DFT results

intermetallic TiRh5 (No. 65) by DFT-PBEsol -> DOS within ~0.2 eV of EF 1.056 states/eV per atom, isotropic shear modulus μ (Hill approximation) 148.7 GPa, polycrystalline Young's modulus (Hill) 376.7 GPa, Poisson's ratio (Hill) 0.267, speed of sound (longitudinal, polycrystalline) 6.408 km/s, speed of sound (shear waves, polycrystal) 3.613 km/s
TbOF (No. 129) by DFT-r2SCAN -> DOS within ~0.2 eV of EF 1.640 states/eV per atom, spin polarization near the Fermi level -100 %, maximum atom-resolved spin moment 5.903 μB
bismuth aluminum telluride (Bi3AlTe6) (No. 160) by rVV10 -> DOS within ~0.2 eV of EF 0.042 states/eV per atom
yttrium ruthenium rhodium arsenide (YRuRhAs2) (No. 119) by DFT-HSE06 -> DOS within ~0.2 eV of EF 0.300 states/eV per atom, isotropic shear modulus μ (Hill approximation) 77.08 GPa, polycrystalline Young's modulus (Hill) 199.2 GPa, second-order elastic constant C11 273.5 GPa, second-order elastic constant C12 106.5 GPa, second-order elastic constant C13 107.6 GPa
intermetallic Mn2FeNi (No. 25), P = 6 GPa by SG4 -> DOS within ~0.2 eV of EF 1.143 states/eV per atom, avg. Fermi velocity vF 2.217 10⁵ m/s
L12 CrPd3 (No. 221), under +6.75% shear between [110] and [001] by DFT-r2SCAN (remark: not the ground state) -> DOS within ~0.2 eV of EF 1.307 states/eV per atom, avg. Fermi velocity vF 2.757 10⁵ m/s, spin polarization near the Fermi level 48.96 %, maximum atom-resolved spin moment 3.428 μB, energy relative to the unstrained structure 17.70 meV per atom, shear stress component 5.770 GPa
Nb2CrMn (Fm-3m), -2% uniaxial strain along [001] by DFT (LDA) -> DOS within ~0.2 eV of EF 0.790 states/eV per atom, avg. Fermi velocity vF 4.063 10⁵ m/s, energy relative to the unstrained structure 6.887 meV per atom, tension-positive uniaxial stress -7.877 GPa
TiRuGa (Imma), on the lattice of ScRuGa by DFT-r2SCAN -> DOS within ~0.2 eV of EF 1.137 states/eV per atom, ħω_p (directional average) 3.374 eV, (ρλ)_avg over directions 11.42 10⁻¹⁶ Ω m²
Ta2Nb2CN (No. 156), ε_biax = -1% in the (11-20) plane by DFT-PBEsol -> DOS within ~0.2 eV of EF 0.370 states/eV per atom, energy relative to the unstrained structure 4.428 meV per atom, ⟨σ∥⟩ (tension positive) -5.381 GPa
YRu2Ga2C (P4/mmm), on the lattice of YFe2Ga2C by DFT-PBEsol -> DOS within ~0.2 eV of EF 0.486 states/eV per atom
intermetallic NbNi2 (No. 191), P = 12 GPa by rSCAN -> DOS within ~0.2 eV of EF 1.217 states/eV per atom, avg. Fermi velocity vF 3.509 10⁵ m/s
nickel copper telluride (NiCuTe) (No. 216), P = 10 GPa by TM -> DOS within ~0.2 eV of EF 0.441 states/eV per atom, avg. Fermi velocity vF 6.913 10⁵ m/s
intermetallic PtCu2Al (No. 25) by SCAN+rVV10 -> DOS within ~0.2 eV of EF 0.307 states/eV per atom, avg. Fermi velocity vF 7.534 10⁵ m/s
Pt3SSe3Te2 (P3m1) by BEEF-vdW -> DOS within ~0.2 eV of EF 0.253 states/eV per atom
InB4N3P2 (Cm) by SOGGA -> DOS within ~0.2 eV of EF 0.130 states/eV per atom
TaB (Cmcm) by DFT-PBEsol -> DOS within ~0.2 eV of EF 0.210 states/eV per atom, avg. Fermi velocity vF 6.672 10⁵ m/s, isotropic shear modulus μ (Hill approximation) 227.5 GPa, polycrystalline Young's modulus (Hill) 546.0 GPa, Poisson's ratio (Hill) 0.200, speed of sound (longitudinal, polycrystalline) 6.510 km/s